DFT results

Si(001)-(2×1) surface terminated with hydrogen except at the reaction site, band of the umbrella of SiH3 bonded to Ge (one mode per cell) at the reacting site after the step SiH3CH3(g) → SiH3* + CH3* (at the two atoms of one dimer (bare Ge and bare Ge)), simulation cell of 2.4 nm² by rev-vdW-DF2 (remark: not checked against measurements; the product may have lower forms) -> IR intensity per cell from the dynamic dipole normal to the surface 120 km/mol
α-cristobalite SiO2(101) with 4.9 Si-H per nm², band of the Si-H stretch of SiH bonded to three O (8 modes per cell), 1.6 nm² cell by r2SCAN+rVV10 (remark: not checked against measurements) -> IR intensity per cell from the dynamic dipole normal to the surface 310 km/mol
H-terminated Ge(100)-(2×1) (one H per dimer atom), band of the antisymmetric Hf-N stretch of N bonded to two C and Hf (mixed with the rock of CH3 bonded to N; one mode per cell) at the reacting site after the step Ge-H* + Hf(NEtMe)4 → Ge-Hf(NEtMe)3* + HNEtMe, simulation cell of 1.3 nm² by rev-vdW-DF2 (remark: not checked against measurements; the product may have lower forms) -> IR intensity per cell from the dynamic dipole normal to the surface 0.2 km/mol
β-Si3N4(0001) with 6.0 NH2 and 6.0 NH per nm², band of the N-H stretch of hydrogen-bonded NH bonded to two Si (one mode per cell) at the reacting site after the step N-H* + SiMe3(NMe2) → N-SiMe2(NMe2)* + CH4, 1.5 nm² cell by rev-vdW-DF2 (remark: not checked against measurements; the product may have lower forms) -> IR intensity per cell from the dynamic dipole normal to the surface 49 km/mol
clean Si0.25Ge0.75(001)-2×1, band of the Si-H stretch of SiH3 bonded to Si (the higher in wavenumber of 2 such; one mode per cell) at the reacting site after the step Si2H6(g) → Si2H5* + H* (at the two atoms of one dimer (bare Si and bare Si)), 2.5 nm² cell by DFT-PBEsol (remark: not checked against measurements; the product may have lower forms; rough, from few k-points) -> integrated IR absorption intensity per cell, summed over both in-plane polarisations 7.7 km/mol
bare AlN(10-10), band of the antisymmetric C-H stretch of CH3 bonded to Al and Si (one mode per cell) at the reacting site after the step SiMe3(NMe2) → SiMe3* + NMe2*, simulation cell of 0.9 nm² by DFT-PBEsol (remark: not checked against measurements; the product may have lower forms) -> IR intensity per cell from the dynamic dipole normal to the surface 0.1 km/mol
GaN(10-10), with one F on each top Ga and one H on each top N, band of the N-H stretch of hydrogen-bonded NH bonded to three Ga (6 modes per cell), simulation cell of 1.0 nm² by DFT-PBEsol (remark: not checked against measurements) -> IR intensity per cell from the dynamic dipole normal to the surface 120 km/mol
hydroxyl-terminated α-Al2O3(0001) (15.3 μ-OH/nm²), band of the antisymmetric Hf-O stretch of O bonded to two Al and Hf (mixed with the skeletal bend at Al bonded to six O; one mode per cell) at the reacting site after the step O-H* + O-HfCl3* → (O)2HfCl2* + HCl (earlier: HfCl4 binds at O-H and loses Cl as HCl), simulation cell of 1.4 nm² by r2SCAN+rVV10 (remark: not checked against measurements; the product may have lower forms; less sure, as it couples to atoms that were held) -> IR intensity per cell from the dynamic dipole normal to the surface 26 km/mol
hydroxylated m-HfO2(-111) surface (OH coverage: 2.3 nm⁻² terminal, 2.3 nm⁻² bridging), band of the antisymmetric Hf-O stretch of O bonded to three Hf (mixed with the skeletal bend at Hf bonded to Br and six O; one mode per cell) at the reacting site after the step O-H* + HfBr4 → O-HfBr3* + HBr, simulation cell of 1.3 nm² by rev-vdW-DF2 (remark: not checked against measurements; the product may have lower forms) -> IR intensity per cell from the dynamic dipole normal to the surface 89 km/mol
2×1 Si0.5Ge0.5(001) with an adlayer of hydrogen everywhere but the reacting site, band of the rock of SiH3 bonded to Si (mixed with the motion of the slab's own bonds; 4 modes per cell) at the reacting site after the step Si2H6(g) → SiH3* + SiH3* (at the two atoms of one dimer (bare Si and bare Si)), simulation cell of 2.5 nm² by rev-vdW-DF2 (remark: not checked against measurements; the product may have lower forms) -> IR intensity per cell from the dynamic dipole normal to the surface 1.0 km/mol
pristine Mo(110), band of the symmetric C-H stretch of CH3 bonded to C (one mode per cell) at the reacting site after the step EtSH → SEt* + H* (EtSH dissociates at a bond to H), simulation cell of 1.1 nm² by rev-vdW-DF2 (remark: not checked against measurements; the product may have lower forms) -> IR intensity per cell from the dynamic dipole normal to the surface 4.9 km/mol